First-principles data

At the DFT-HSE06 level, Cs2TaBr3ClI2 (Fmm2) shows a formation energy of -1.4 eV/atom.

At the WC level, the (100) surface of IrPTe (Pmn21) (9.6 Å film) (remark: doubtful: it includes the strain energy of another functional's geometry) shows a surface energy of 1.6 J/m2.

According to DFT-HSE06, tetragonal BaMn2Ge2 (barium manganese germanide) (#139) has a calculated band gap of 0.0 eV.

At the DFT-r2SCAN level, monoclinic GeNiP3 (010) (#9) (10.6 Å thick film) shows a work function of 4.6 eV.

According to N12, P_Te (site 2 of 2) in trigonal AsSn2Te (#164) (1/9 substitution) has a density of states within about 0.4 eV of the Fermi level of 0.480 states/eV per atom.

At the DFT-r2SCAN level, triclinic Na-Ca-Ni-In compound NaCaNi4In4 (#2) shows a bulk modulus of 66 GPa.

According to DFT-r2SCAN, Te substituting for Cl (6-fold site) in Cs2InCl5 (P4/mmm) (1 in 20) has a net spin moment of the cell of 1 μB and a largest spin moment on one atom of 0.553 μB.

According to r2SCAN+SOC, monoclinic Ti2Mo3Si4 (titanium molybdenum silicide) (#14) has a density of states within about 0.4 eV of the Fermi level of 0.652 states/eV per atom.

At the v2-sregTM level, orthorhombic Zn-In compound Zn3In (010) (#63) (12.6 Å thick film) shows a density of states within about 0.2 eV of the Fermi level of 0.312 states/eV per atom.

At the DFT-PBEsol level, Te_Bi in cubic RhBiS (rhodium bismuth sulfide) (#198) (1/8 substitution) shows a calculated widest gap near the Fermi level of 0.348 eV and a calculated gap between filled and empty levels of 0.000 eV.

According to rVV10, tetragonal Cd2SeTe2Zn (100) (#119) (8.8 Å thick film) has an ionization energy of 5.3 eV.

At the r2SCAN+SOC level, monoclinic Ce-Ru-Sn compound CeRuSn (#12) (remark: doubtful: it includes the strain energy of another functional's geometry) shows a formation energy of -0.7 eV/atom.

At the HSE03 level, Bi_Sb in trigonal HgSb2 (mercury antimonide) (#164) (x_Bi = 5.56%) shows a density of states within about 0.4 eV of the Fermi level of 0.295 states/eV per atom.

According to PBEsol+DMFT, tetragonal MgV2O4 (magnesium vanadium oxide) (#141) (remark: not the ground state) has a largest lasting moment of a d shell in the paramagnet of 1.923 μB and a largest instantaneous moment of a d shell of 2.142 μB.

At the MS1 level, LaMo11Ir4 (P1) (far pair) (remark: doubtful: the cells may differ in a second way, such as a distortion that only some of them made, so their differences needn't come from the stated change) shows a density of states within about 0.4 eV of the Fermi level of 0.957 states/eV per atom.

At the sX-LDA level, the (110) surface of MgCdSSe (Pmn21) (10.8 Å film) shows a calculated band gap of 2.6 eV.

At the DFT-HSE06 level, tetragonal Nb-V-Pd compound Nb6VPd (100) (#139) (11.4 Å thick film) shows a work function of 4.4 eV.

At the DFT-r2SCAN level, triclinic CdHg4S2Se3 (#1) shows a formation energy of -0.3 eV/atom.

At the LAK level, Ti4RhPd (P4/mmm) shows a density of states within about 0.4 eV of the Fermi level of 0.614 states/eV per atom.

At the HSEsol level, tetragonal Au-Al compound Au8Al (101) (#139) (3.6 Å thick film) (remark: doubtful: it includes the strain energy of another functional's geometry) shows a surface energy of 1.2 J/m2.

According to HSEsol, the (010) surface plane of monoclinic MgBi2O4 (magnesium bismuth oxide) (#12) (5.0 Å thick film) has a calculated band gap of 2.5 eV.

At the DFT-PBEsol level, orthorhombic ordered Hf0.5Zr1.5N (010) (#38) (11.4 Å thick film) shows a calculated band gap of 0.0 eV.

At the r2SCAN+rVV10 level, Co substituting for Pt in Zr4PtCu (P4/mmm) (1 in 4) shows a substitution energy of 1.7 eV.

At the DFT-PBEsol level, V_Ir⁰ (next to 12 Ir) in cubic Ir-Rh compound Ir7Rh (#225) (calculated in a cell of 32 atoms) shows a density of states within about 0.4 eV of the Fermi level of 1.003 states/eV per atom.

According to DFT-r2SCAN, V_Hf⁰ in orthorhombic CaHfO3 (calculated in a cell of 40 atoms) has a mean outward shift of the defect site's first shell of neighbours of 0.133 Å and a largest shift of a host atom of 0.306 Å.

According to SevenNet-0 (machine-learned potential), rhombohedral LaSSeTl (11-20) (#160) (4.3 Å thick film) has a surface energy of 0.4 J/m2.

According to DFT-PBEsol, orthorhombic Y-Ir compound Y3Ir (010) (#62) (13.8 Å thick film) has a surface energy of 1.1 J/m2.

At the DFT (LDA) level, orthorhombic BrCl3CsGeRb (#38) (remark: doubtful: it includes the strain energy of another functional's geometry) shows an energy of mixing from Cs2GeCl3Br and Rb2GeCl3Br in the I4mm structure of 2.469 meV/atom.

According to DFT-r2SCAN, Pb_Ni in awaruite (FeNi3) (1/24 substitution) has a density of states within about 0.4 eV of the Fermi level of 0.704 states/eV per atom, a spin polarisation near the Fermi level of -60.53 % and a largest spin moment on one atom of 3.159 μB.

According to DFT-r2SCAN, tetragonal CN2Ti3 (100) (#129) (7.5 Å thick film) has a density of states within about 0.2 eV of the Fermi level of 0.407 states/eV per atom.

According to r2SCAN+rVV10, V_Na⁰ (next to 3 S and 3 Se) in trigonal Na2Nb2SSe3 (#156) (calculated in a cell of 32 atoms) has a calculated widest gap near the Fermi level of 0.623 eV and a calculated gap between filled and empty levels of 0.000 eV.

At the PET-MAD-S 1.6 (machine-learned potential) level, trigonal Fr2BiF6 (francium bismuth fluoride) (#164) shows a bulk modulus of 55 GPa.